Computed values

crystal, symmetry, case, theory, remark, substitutional energy [eV]
Ti2GaN MAX phase, -, "aluminum atom occupying a gallium lattice site (AlGa), substituted fraction x = 1/8", LDA, doubtful: it includes the strain energy of another functional's geometry, 0.24
CaCuO2, "P4/mmm, No. 123", "tungsten atom occupying a calcium lattice site (WCa), substituted fraction x = 1/8", MS-B86bl, doubtful: it includes the strain energy of another functional's geometry, 4.69
cubic PbZn3S4 (lead zinc sulfide), "P-43m, cubic", "Zn-site B, 1 in 12", r2SCAN+rVV10, -, 3.25
ZnSnAsSb, "Cc, No. 9", "mercury atom occupying a zinc lattice site (HgZn), substituted fraction x = 1/8", PBEsol, -, 0.49
Cd3Zn5Te8, "P1, No. 1", "arsenic atom occupying a tellurium lattice site (AsTe) (site 7 of 8), substituted fraction x = 1/16", LDA, doubtful: it includes the strain energy of another functional's geometry, 1.14
V3Mn4Si, "R-3m, No. 166", "tin atom occupying a vanadium lattice site (Sn_V) (8-fold site), substituted fraction x = 1/12", PBEsol, -, 1.45
Tl2GeF6 (thallium hexafluorogermanate), "Fm-3m, No. 225", "chlorine atom occupying a fluorine lattice site (ClF), substituted fraction x = 1/24", r2SCAN, -, 2.17
Ag2ZnGeTe4, "I-4, No. 82", "arsenic atom occupying a tellurium lattice site (AsTe), substituted fraction x = 1/16", MACE-MPA-0 (machine-learned potential), -, 0.71
chalcopyrite silver thioaluminate, -, "tellurium atom occupying an aluminum lattice site (TeAl), substituted fraction x = 1/10", r2SCAN, -, 5.08
CsRb4I5, "R-3m, No. 166", "barium atom occupying a rubidium lattice site (BaRb) (site 2 of 2), substituted fraction x = 1/12", r2SCAN, -, 0.93
Pt3Al, Pm-3m, "Mn substituting for Pt, 1 in 24", r2SCAN, -, -0.81
Ca2MgPt4Al3, "P-4m2, No. 115", "indium atom occupying a magnesium lattice site (InMg), substituted fraction x = 1/4", r2SCAN, -, 0.40
NbPdCu4, F-43m, "Mo substituting for Nb, 1 in 4", SOGGA, doubtful: it includes the strain energy of another functional's geometry, 1.42
Zn2In3AlO8, "R-3m, No. 166", "cadmium atom occupying an indium lattice site (CdIn), substituted fraction x = 1/6", r2SCAN, -, 3.09
MgBeSe2, "Cm, No. 8", "polonium atom occupying a selenium lattice site (PoSe) (next to 1 Be), substituted fraction x = 1/24", HSE06, -, 1.89
HfNiCuIn, "P-3m1, No. 164", "scandium atom occupying a hafnium lattice site (ScHf), substituted fraction x = 1/8", HSE06, doubtful: it includes the strain energy of another functional's geometry, -0.37
Zn3Sb2 (trizinc diantimonide), "P-1, No. 2", "sulfur atom occupying an antimony lattice site (SSb) (site 2 of 2), substituted fraction x = 1/12", PBEsol, -, -0.51
Mo2V2S3Se5, "P3m1, No. 156", "iron atom occupying a vanadium lattice site (Fe_V) (next to 6 Se), substituted fraction x = 1/6", r2SCAN+D3(BJ), doubtful, 1.57
Sc3As2Te, "P6_3/mmc, No. 194", "selenium atom occupying a tellurium lattice site (SeTe), substituted fraction x = 1/8", HSE06, -, -0.69
AuInTe2, P21, "Sb substituting for Te (4-fold site), 1 in 16", HSE06, doubtful: it includes the strain energy of another functional's geometry, 0.89
Sc8P3S4, "C2/m, No. 12", "arsenic atom occupying a phosphorus lattice site (AsP) (site 2 of 2), substituted fraction x = 1/6", r2SCAN, -, 0.38
ZrPtZn2, "F-43m, No. 216", "silver atom occupying a zinc lattice site (AgZn) (next to 4 Pt and 4 Zn), substituted fraction x = 1/16", HSE06, doubtful: it includes the strain energy of another functional's geometry, 0.87
Mg2Ir5CuB2, "P4/mbm, No. 127", "zinc atom occupying an iridium lattice site (ZnIr) (4-fold site), substituted fraction x = 1/20", r2SCAN, doubtful, 0.89
TiCoAl, "P6_3/mmc, No. 194", "gallium atom occupying an aluminum lattice site (GaAl) (site 1 of 2), substituted fraction x = 1/12", PBEsol, -, 0.03
MnAl12, Im-3, "Ru substituting for Mn, 1 in 4", SevenNet-l3i5 (machine-learned potential), -, -1.08
CaPd3Si2, "Imm2, No. 44", "germanium atom occupying a silicon lattice site (GeSi) (site 2 of 2), substituted fraction x = 1/12", BEEF-vdW, doubtful: it includes the strain energy of another functional's geometry, 0.25
Ba2ZnBi2, "C2/c, No. 15", "sulfur atom occupying a bismuth lattice site (SBi), substituted fraction x = 1/12", PET-MAD-S 1.6 (machine-learned potential), -, -1.33
Sc3InS6, "R3, No. 146", "antimony atom occupying a sulfur lattice site (SbS) (site 2 of 2), substituted fraction x = 1/24", MACE-MPA-0 (machine-learned potential), -, 2.76
Mg4Pd3In, "P4/mmm, No. 123", "aluminum atom occupying a magnesium lattice site (AlMg), substituted fraction x = 1/16", MACE-MPA-0 (machine-learned potential), -, -0.14
In3Ga4As2Sb5, "P1, No. 1", "sulfur atom occupying an arsenic lattice site (SAs) (next to 3 Ga and 1 In), substituted fraction x = 1/4", HSE06, doubtful, 0.41
Y3Al4Ge2, P31m, "Sb substituting for Ge, 1 in 6", HSE06, -, 0.25
Zr6GaBi, "Pm-3, No. 200", "yttrium atom occupying a zirconium lattice site (YZr), substituted fraction x = 1/24", BEEF-vdW, doubtful: it includes the strain energy of another functional's geometry, 0.24